| crystal | space group | case | functional | remark | highest optical phonon frequency at Γ [cm⁻¹] |
|---|---|---|---|---|---|
| Zr3TiO8 | P-43m | -0.8% biaxial strain in the (001) plane | r²SCAN | without LO-TO splitting | 749 |
| In4P2AsSb | P3m1 | under biaxial strain of -3% in the (0001) plane | r²SCAN | without LO-TO splitting | 330 |
| Tl7Sn3 | C2/m | - | r²SCAN | without LO-TO splitting | 94 |
| In4BiSb3 | P-43m | +2.4% uniaxial strain along [001], other dimensions held | GGA-PBEsol | without LO-TO splitting | 161 |
| CsAgBr2 | P4/nmm | - | GGA-PBEsol | without LO-TO splitting | 164 |
| CoAsO4 | C2/m | under biaxial strain of -1.2% in the (100) plane | rVV10 | without LO-TO splitting | 644 |
| V5Mo | P-3m1 | (0001) in-plane biaxial strain of +2.4%, no out-of-plane cell relaxation | HISS | doubtful: it relaxed to a cell whose proportions differ from the given one's by over 8%; without LO-TO splitting | 291 |
| Cs2Ag2SeTe | P-6m2 | constrained to the Rb2Ag2SeTe lattice | GGA-PBEsol | without LO-TO splitting | 172 |
| In2GaAlP4 | P3m1 | under an applied pressure of 4 GPa | r²SCAN | without LO-TO splitting | 464 |
| In3AlSb2As2 | R3m | under biaxial strain of +2.4% in the (0001) plane | GGA-PBEsol | without LO-TO splitting | 331 |
| Ba2Zn2As2O | I4/mmm | - | HSE | without LO-TO splitting | 368 |
| HfTiSi | P4/nmm | uniaxial [110] strain of +0.8% | HSE | without LO-TO splitting | 365 |